At the r²SCAN level, tetragonal Ti₂N in P4₂/mnm (anti-rutile-type structure, in tension along [001], other stresses relaxed) shows an initial modulus of elasticity of 418 GPa.
According to r²SCAN, orthorhombic IrSi in Pnma (MnP-type, b < a < c, uniaxial tension along [001], all other stress components relaxed) has an initial modulus of elasticity of 202 GPa.
According to r²SCAN, orthorhombic ZrSi₂ in Cmcm (C49 structure, axes c < a < b, in tension along [010], other stresses relaxed) has an initial modulus of elasticity of 158 GPa.